MgAg2ZnAl [P3m1] by r2SCAN meta-GGA => Ag 4d contribution to N(EF) in states per eV per Ag atom 0.036, Zn 3d contribution to N(EF) in states per eV per Zn atom 0.006, Al 3p contribution to N(EF) in states per eV per Al atom 0.53
Ni7GaGe2 [I4/mmm] by r2SCAN meta-GGA => nearest-neighbour Ni–Ge distance 2.32 Å, nearest-neighbour Ni–Ga distance 2.48 Å, nearest-neighbour Ni–Ni distance 2.48 Å
ScGaSn [Cmcm] by r2SCAN meta-GGA => absorption cross section per unit volume of a small sphere in water from 400 to 700 nm 15 μm²/μm³, absorption cross section per unit volume of a small sphere in water from 700 to 1350 nm 4.3 μm²/μm³
Ru2HfSn [P4/mmm] by r2SCAN meta-GGA => ε″ (interband, 0.5 eV) 51, ε″ (interband, 0.75 eV) 30, ε″ (interband, 1 eV) 21, ε″ (interband, 1.25 eV) 21, ε″ (interband, 1.5 eV) 18, ε″ (interband, 2 eV) 16
Zr3Ir4Ge2Si2 [Immm] by r2SCAN meta-GGA => DOS(EF) 0.54 per eV per atom
C8H10O5 [P21] by r2SCAN+rVV10 => B0 16 GPa
Ta2WGe6 [C222] by r2SCAN meta-GGA => L* (CIELAB colour) 80, colour parameter a* -1, CIE b* 1, CIELAB chroma C* 2
Rb2BrClF8 [Immm] by HSE06 hybrid DFT => computed energy band gap 5.08 eV
CaLa4Cu6S10 [P-1] by r2SCAN meta-GGA => cell volume per atom 19.9 Å3/atom
Hf2Co2Ni [Immm] by r2SCAN meta-GGA => DOS(EF) 0.75 per eV per atom
K2NpO2Br4 [C2/m] by r2SCAN+U => 3p orbital population per K atom (occupied states) 6.0, band center ε_3p − E_VBM of occupied K states -11.94 eV, 6d orbital population per Np atom (occupied states) 1.8, band center ε_6d − E_VBM of occupied Np states -2.86 eV, 5f orbital population per Np atom (occupied states) 3.9, band center ε_5f − E_VBM of occupied Np states -1.54 eV
LaAgO2 [P63/mmc] by r2SCAN meta-GGA => Bader partial charge averaged over Ag sites 0.44 e, Bader partial charge averaged over La sites 2.13 e, Bader partial charge averaged over O sites -1.29 e